Task: estimate the r2SCAN meta-GGA result for an In atom (neighbours O at 2.04, 2.06, 2.07 and 2.12 Å; nearest metal Zn at 3.31 Å; 2.55 Å from the defect) at an O vacancy (charge +2; the missing O was bonded to 3 In and 1 Ga; nearest metals Ga at 2.1 Å, In at 2.4 Å, In at 2.4 Å, In at 2.6 Å and In at 3.1 Å) in amorphous InGaZnO4 with a low mass density of 5.53 g cm⁻³ (remark: such values missed their lab check, which had only other elements; a learned potential made the glass; the sign means little, as η is near 1).
Answer: C_Q (e²qQ/h) of ¹¹⁵In -199 MHz and ηQ 0.95

Q: What does transition-state theory on HSE06-D3(BJ)//r2SCAN+rVV10 give for the reaction Ru(tmm)(CO)3 → Ru(tmm)(CO)2* + CO (Ru(tmm)(CO)3 = tricarbonyl(trimethylenemethane)ruthenium) at a full inhibitor layer of pyridine (bound by pyridine + H* → C5H6N*; 1.4 per nm²) on amorphous TiO2 with 4.1 OH per nm² (1.46 nm² cell, gas at 10 Pa) (remark: not checked against measurements; one patch of a glass that a learned potential made; the reference layer relaxed to a lower form; the separated products may be too high; with estimated vibrations)?
A: The activation energy from the local Arrhenius slope for gaseous product desorption at 250 °C is 0.22 eV and the log10 of the rate coefficient for desorption of the gaseous product in s⁻¹ at 250 °C is 12.2.

Task: estimate the HSE06 hybrid DFT result for C on the Hf site (C_Hf) in HZO in Cmmm (remark: a further charge may be stable).
Answer: lower end of the stable charge-state range -2 e

Task: estimate the DD-PBE0 on r2SCAN+rVV10 geometries result for SrTiO3 perovskite (I4cm film in (001) orientation, strained -3% along both in-plane directions) (remark: not checked against measurements).
Answer: calculated band gap 3.81 eV

Q: What does PBEsol (partly with r2SCAN force constants) + T-matrix and Boltzmann transport give for Ti on the Zn site (Ti_Zn) in zinc oxide (charge state +2, free-carrier scattering neglected, defect concentration 1 × 10²⁰ cm⁻³, directionally averaged) (remark: the same calculation in r2SCAN missed its lab check on dopants that give free carriers; the defect's scattering is probably a little low)?
A: The relative decrease in lattice thermal conductivity κL at room temperature is 23 % and the thermal resistivity increment ΔW (300 K) is 6.3 m K/kW.

Task: estimate the RPBE//rev-vdW-DF2 result for the formation of Cl* and H* from HCl* on the Si-terminated IrSi(011) slab (bulk lattice parameters b < a < c).
Answer: forward activation barrier from the adsorbed reactant 0.23 eV and Ea,app (from the gas-phase reactant) 0.22 eV

Task: estimate the TASK on r2SCAN+rVV10 geometries result for (0001)-oriented wurtzite Al0.67Sc0.33N between shorted (111)-oriented platinum electrodes (8 cation planes thick, ordered alloy with zigzag chains of the rarer cation, fcc Pt strained to fit the film, abrupt single-domain model, with 1/3 N added for each outermost cation at its top interface, polarized away from the top interface) (remark: not checked against measurements).
Answer: top-interface n-type SBH change from its stoichiometric value 0.43 eV

Q: What does r2SCAN on r2SCAN+rVV10 geometries give for a Ga atom (in a molecule with no bond to the surface; bonded to 3 C) of intact adsorbed GaMe3 on non-crystalline SiO2 carrying 4.1 OH per nm² of surface (adsorbate coverage of 0.69 per nm²) (remark: one small patch, and a learned potential made the glass; the surface is metastable, as it has a lower form)?
A: The ground-state partial charge on Ga from Bader analysis is 1.32 e, the final-state partial charge on Ga from Bader analysis, including the charge of the core hole is 1.60 e and the increase in the adsorbate's Bader electron population with the core hole (an overestimate of the charge transfer) is 0.11.

Task: estimate the r2SCAN on HSE06 geometries result for a native N interstitial (N_i) in beta-silicon nitride (charge 0, spin 1/2, about Cs symmetry, nucleus: N with 3 Si at 1.71 to 1.74 Å, 3.7 Å from the atom with the most spin, mean of 2 alike) (remark: in a test radical the isotropic part was over 25% off the all-electron value).
Answer: isotropic hyperfine parameter A_iso of ¹⁴N 5.84 MHz and ¹⁴N anisotropic hyperfine constant b (A∥ = a + 2b) 1.40 MHz

Task: estimate the HSE06 hybrid DFT result for an O vacancy near the interface of a-Al2O3 on In2O3(001) in the bixbyite (Ia-3) structure (1.2 Å into the amorphous Al2O3 from interface 1, total charge 0, reaction: the O vacancy + H2 → 2 H on its cations) (remark: one path at one site in one model; an end point may not be fully relaxed; more than one step, with one saddle converged; not checked against measurements).
Answer: Ea,rev 1.15 eV

Task: estimate the HSE06 hybrid DFT result for BaPtSb in P-6m2 (r2SCAN structure) (remark: without dispersion, so weakly bound layers or chains may lie too far apart).
Answer: Fermi velocity averaged over the Fermi surface 8.04 ×10⁵ m/s

Task: estimate the r2SCAN meta-GGA result for an In atom (with a share of the trapped electrons; neighbours O at 2.16, 2.18, 2.18, 2.27 and 2.30 Å; nearest metal In at 3.08 Å; 2.84 Å from the defect) at interstitial H (charge -1; as a hydroxyl; nearest metals In at 2.7 Å, In at 2.8 Å, In at 2.8 Å, In at 2.8 Å and In at 2.9 Å) in amorphous InZnO_x (In/Zn = 5/1) (remark: such values missed their lab check, which had only other elements; a learned potential made the glass; metals trap two of the electrons, and in HSE06 such forms are almost never as stable as charge +1; includes a lasting rearrangement of the glass).
Answer: C_Q (e²qQ/h) of ¹¹⁵In 122 MHz and ηQ 0.65

Task: estimate the r2SCAN meta-GGA result for Ti impurity at the Σ9 (114)[1-10] symmetric tilt grain boundary in body-centered cubic Mo (solute coverage of one atom per 0.84 nm²) (remark: this method missed its lab check).
Answer: energy change on moving the solute from a substitutional site in bulk Mo to the most stable segregation site -0.26 eV

Q: What does PBEsol + Boltzmann transport with a constant mean free path give for Ba5Al5Sn in P-6m2 (r²SCAN geometry) (remark: the same calculation in r2SCAN missed its lab check)?
A: The apparent carrier conc. n_Hall at 295 K (from magnitude of avg. RH) is 0.584 ×10²² cm⁻³ and the Hall mobility at 295 K normalized to a 1 nm mean free path is 2.54 cm²/(V s).

Task: estimate the r2SCAN+rVV10 result for O/GaN(10-10) (atomic adsorption, surface precovered with one NH2 per top Ga and one H per top N) (1.01 adsorbates per nm²) (remark: not checked against measurements; at best metastable, as a reacted form is lower in r2SCAN+rVV10).
Answer: adsorbate binding energy Eb (more negative = stronger binding) -2.81 eV and adsorption energy with respect to 1/2 O2(g) 0.02 eV

Task: estimate the r2SCAN meta-GGA result for a Ga atom (bonded to 4 O; to 5 O without the defect; 2.35 Å from the defect) at an O vacancy holding two H (charge +2; as one H on metal and a hydroxyl; the missing O was bonded to 2 In, 1 Ga and 1 Zn; nearest metals In at 2.1 Å, Zn at 2.2 Å, In at 2.2 Å, Ga at 2.4 Å and Ga at 3.7 Å) in amorphous In-Ga-Zn oxide (In:Ga:Zn = 10:1:1) (remark: not checked against measurements; a learned potential made the glass; without the cell's charged background, about 0.2 eV higher per unit of positive charge; with the core hole its sign may differ).
Answer: initial-state gallium 1s core-electron binding energy minus its mean value in the film without defects 0.19 eV and initial-state contribution to the Ga 1s binding energy shift, referenced to the same atom with no defect present 0.31 eV